First-principles data

Calculations on Pd2In in Pnma with PET-OMAD-S (machine-learned potential) yield a volume of 16.2 A^3/atom.
With rev-vdW-DF2, we obtain for TiAl3N4 in I4/mmm a D(E) averaged from about 0.4 eV below to about 0.4 eV above EF of 0.278 states/eV per atom.
With DFT (PBEsol), we obtain for orthorhombic BaTbAgTe₃ in Cmcm, #63 (remark: not the ground state) a cell length a of 4.466 angstrom, a cell parameter along the b axis of 14.79 angstrom and a c lattice constant of 11.30 angstrom.
With hybrid DFT (HSE06), we obtain for Cd substituting for Mg in cubic Mg₆Si₂N in Fm3̄m, #225 (1 in every 48 substituted) a D(E) averaged from about 0.4 eV below to about 0.4 eV above EF of 0.305 states/eV per atom.
Calculations on the (100) surface of YTi2Ga2 in I4/mmm (8.0 Å film) with PBEsol+DMFT yield a long-time d-shell moment in the paramagnet (maximum over sites) of 0.935 μB, an instantaneous d-shell moment (maximum over sites) of 1.867 μB and a quasiparticle mass renormalization of 1.572.
Calculations on tetragonal VAu₈ (001) in I4/mmm, #139 (8.0 Å thick film) with DFT (r2SCAN) (remark: not the ground state) yield a magnetic moment of 0.37 μB/atom.
Calculations on tetragonal BaCuAs in I4₁md, #109 with DFT (r2SCAN) (remark: doubtful: the gap is so narrow that the bands may be inverted) yield a hole effective mass mh* harmonically averaged over directions of 0.367 m₀.
Calculations on vanadium substituting for Sn in triclinic SrAg₂SnS₃Se in P1, #1 (1 in every 4 substituted) with DFT (r2SCAN) yield a total spin magnetic moment of the cell of 1.074 μB and a highest spin moment of any atom of 1.182 μB.